Calculated properties

Compound, Space group, Method, Remark, Formation energy referenced to the Cm phases of In2GaP3 and In2AlP3 [meV per atom]
In8AlGa3P12, "P1, no. 1", DFT-r2SCAN, doubtful: it includes the strain energy of another functional's geometry, 0.131